DFT results

IrSi (No. 62), migration of the I interstitial, at rest I takes a site of Si and pushes that atom out, at the highest saddle for diffusion in three dimensions, I next to 4 Ir and 4 Si, host Ir/Si displaced off the lattice sites by r²SCAN -> d<sub>min</sub>(I-Ir) 2.44 Å, d<sub>min</sub>(I-Si) 2.65 Å, distance from I to the nearest ideal Si lattice site (vacant) 1.12 Å, I displacement from the center of the nearest Ir vacancy 1.3 Å